Simulation summary

DFT (PBEsol) run on Hf₀.₅Zr₀.₅O₂ (polar orthorhombic, No. 29) doped with Al on 6.25% of cation sites and F on 3.12% of anion sites, stress-free, one quasi-random Hf15Zr15Al2O62F2 cell, single domain, axis 1 the long one and 3 along the polarization as counted from fluorite (remark: not checked against measurements) finished: C44 = 80 GPa, C55 = 75 GPa, C66 = 110 GPa